Computed values

| formula | symmetry | system | theory | substitution energy E_sub [eV] |
|---|---|---|---|---|
| Ca2SnO4 (dicalcium stannate) | #55 | Te on the Sn site, 1 in every 8 substituted | r²SCAN+rVV10 | 3.38 |